* Fe2Ir2Pd3 (R3m): MACE-MPA-0 (machine-learned potential) modulus of rigidity (Hill average) 86.41 GPa, Hill-averaged Young's modulus 226.7 GPa, elastic stiffness c11 351.0 GPa, elastic stiffness c12 145.9 GPa, elastic stiffness c13 115.1 GPa, elastic stiffness c33 354.1 GPa
* SrLaRu2Pb2 (P4mm): HSE06 modulus of rigidity (Hill average) 27.97 GPa, Hill-averaged Young's modulus 71.82 GPa, elastic stiffness c11 126.1 GPa, elastic stiffness c12 49.15 GPa, elastic stiffness c13 27.27 GPa, elastic stiffness c33 69.22 GPa
* Ta5WSi8 (Amm2): PET-OMAD-S (machine-learned potential) modulus of rigidity (Hill average) 96.44 GPa, Hill-averaged Young's modulus 246.0 GPa, Hill-averaged Poisson ratio 0.275, polycrystalline longitudinal sound velocity 5.432 km/s, shear sound speed (polycrystalline) 3.024 km/s, Debye temperature Θ_D from the average sound velocity 408.6 K
* MnWB (P4/mbm): MACE-MPA-0 (machine-learned potential) modulus of rigidity (Hill average) 124.8 GPa, Hill-averaged Young's modulus 315.8 GPa, elastic stiffness c11 381.3 GPa, elastic stiffness c12 141.1 GPa, elastic stiffness c13 148.1 GPa, elastic stiffness c33 381.8 GPa
* Bi6WO12 (R-3): PET-OMat-S (machine-learned potential) modulus of rigidity (Hill average) 31.70 GPa, Hill-averaged Young's modulus 83.23 GPa, elastic stiffness c11 105.2 GPa, elastic stiffness c12 46.89 GPa, elastic stiffness c13 47.64 GPa, elastic stiffness c33 195.1 GPa
* Li4IrO4 (I4/m): r2SCAN (remark: not the ground state) modulus of rigidity (Hill average) 27.85 GPa, Hill-averaged Young's modulus 73.26 GPa, elastic stiffness c11 83.42 GPa, elastic stiffness c12 43.79 GPa, elastic stiffness c13 64.02 GPa, elastic stiffness c33 108.0 GPa
* Zr3SiAs (Cmcm): PET-OMat-S (machine-learned potential) modulus of rigidity (Hill average) 38.73 GPa, Hill-averaged Young's modulus 103.9 GPa, Hill-averaged Poisson ratio 0.341, polycrystalline longitudinal sound velocity 5.198 km/s, shear sound speed (polycrystalline) 2.554 km/s, Debye temperature Θ_D from the average sound velocity 309.1 K
* VNi3 (P6_3/mmc): PET-OMat-S (machine-learned potential) modulus of rigidity (Hill average) 94.61 GPa, Hill-averaged Young's modulus 246.6 GPa, elastic stiffness c11 353.1 GPa, elastic stiffness c12 154.7 GPa, elastic stiffness c13 121.9 GPa, elastic stiffness c33 374.9 GPa